Computed values

- Σ5 (310)[001] symmetric tilt grain boundary in L1_2-type Al3Sc doped with interstitial nitrogen, 0.95 solute atoms per nm²: PBEsol (remark: not checked against measurements) segregation energy from the same sort of site in bulk Al3Sc (negative if bound) at the most stable site -1.01 eV